We ran PBE on a substitutional selenium impurity at the nitrogen site (Se_N) (site 3 of 4) in Sc5AlN6 (scandium aluminum nitride) (P2/m) (1/12 substitution) (remark: doubtful: it includes the strain energy of another functional's geometry) and found that its substitution energy is 3.25 eV.

We ran r2SCAN on a substitutional antimony impurity at the tin site (Sb_Sn) (next to 3 Ge and 1 Si) in Sn2SiGe3 (P3m1) (1/8 substitution) and found that its substitution energy is 0.62 eV.

We ran PBEsol on V substituting for Hf in C15 HfZn2 (Fd-3m) (1 in 8) (remark: doubtful) and found that its substitution energy is 0.48 eV.

We ran PBEsol on In substituting for Ge (site 1 of 12) in Ge3C (Cm) (1 in 36) (remark: doubtful: it relaxed to a cell whose proportions differ from the given one's by over 8%) and found that its substitution energy is -0.86 eV.

We ran PBE on Sc substituting for Ta in Ta (Im-3m) (1 in 32) (remark: doubtful: it includes the strain energy of another functional's geometry) and found that its substitution energy is 0.88 eV.

We ran r2SCAN+D3(BJ)-ATM on a substitutional aluminum impurity at the zinc site (Al_Zn) in Mg5Zn2O7 (magnesium zinc oxide) (C2/m) (1/6 substitution) (remark: doubtful: it includes the strain energy of another functional's geometry) and found that its substitution energy is -0.72 eV.

When Pt substituting for Cu in LaCu2In (Fm-3m) (1 in 16) is calculated with r2SCAN, the substitution energy is -1.01 eV.

When a substitutional vanadium impurity at the tungsten site (site 1 of 2) in MgZnW2O8 (magnesium zinc tungsten oxide) (P2) (1/8 substitution) is calculated with r2SCAN, the substitution energy is 2.18 eV.

We ran PBE on a substitutional tin impurity at the niobium site (Sn_Nb) (next to 3 C and 3 N) in Nb2TaCN2 (P3m1) (1/8 substitution) and found that its substitution energy is 4.91 eV.

When a substitutional carbon impurity at the nitrogen site (C_N) (site 2 of 2) in β-Si3N4 (1/16 substitution) is calculated with MACE-MPA-0+D3(BJ) (machine-learned potential), the substitution energy is 3.07 eV.

When B substituting for N in Hf3CN2 (P-3m1) (1 in 8) is calculated with PBE (remark: doubtful: it includes the strain energy of another functional's geometry), the substitution energy is 2.27 eV.

When a substitutional germanium impurity at the phosphorus site (Ge_P) (next to 2 Al and 2 Ga) in Al4Ga4P3As5 (Pm) (1/6 substitution) is calculated with MACE-MPA-0 (machine-learned potential), the substitution energy is 1.50 eV.

When a substitutional aluminum impurity at the silicon site (Al_Si) (site 5 of 5) in SiGe (P1) (1/15 substitution) is calculated with r2SCAN (remark: doubtful: the k-mesh, or the interpolation on it, may be too coarse), the substitution energy is 0.29 eV.

We ran r2SCAN on a substitutional chlorine impurity at the oxygen site (Cl_O) (site 5 of 6) in Ba3HfTi2O9 (barium hafnium titanium oxide) (Pmm2) (1/18 substitution) (remark: doubtful) and found that its substitution energy is 4.35 eV.

We ran r2SCAN on a substitutional phosphorus impurity at the carbon site (P_C) (site 2 of 4) in NbSi3C4 (P3m1) (1/16 substitution) and found that its substitution energy is 0.81 eV.

When a substitutional bismuth impurity at the antimony site (Bi_Sb) in Al4As3Sb (Pmm2) (1/4 substitution) is calculated with TPSS (remark: doubtful: it includes the strain energy of another functional's geometry), the substitution energy is 0.66 eV.

We ran PBE on a substitutional gold impurity at the cadmium site (Au_Cd) in Li2CdPb intermetallic (Fm-3m) (1/8 substitution) (remark: doubtful: it includes the strain energy of another functional's geometry) and found that its substitution energy is -0.33 eV.

We ran MACE-MPA-0 (machine-learned potential) on a substitutional phosphorus impurity at the sulfur site (P_S) (next to 4 Cd) in Hg2Cd3S3Se2 (R3m) (1/12 substitution) and found that its substitution energy is 1.35 eV.

When W substituting for Hf (6-fold site) in Hf2Zr2N3 (R3m) (1 in 8) is calculated with PBE, the substitution energy is 3.59 eV.

When P substituting for As (site 3 of 3) in Ga2AsSb (P3m1) (1 in 9) is calculated with PBEsol (remark: doubtful), the substitution energy is 0.00 eV.

When a substitutional tin impurity at the indium site (Sn_In) (site 1 of 2) in gamma-InSe (1/14 substitution) is calculated with PBE+D3(BJ) (remark: doubtful), the substitution energy is 0.89 eV.

We ran PET-OMat-S+D3(BJ) (machine-learned potential) on Cl substituting for S (next to 1 Cd and 3 Mg) in Cd2MgS3 (P3m1) (1 in 12) and found that its substitution energy is 0.35 eV.

We ran rev-vdW-DF2 on a substitutional tantalum impurity at the niobium site (Ta_Nb) in Nb2CP MAX phase (1/16 substitution) (remark: doubtful: it includes the strain energy of another functional's geometry) and found that its substitution energy is 0.01 eV.

When a substitutional bromine impurity at the chlorine site (Br_Cl) in a sheet of ZrNCl (1/8 substitution) is calculated with MACE-MPA-0 (machine-learned potential), the substitution energy is 0.37 eV.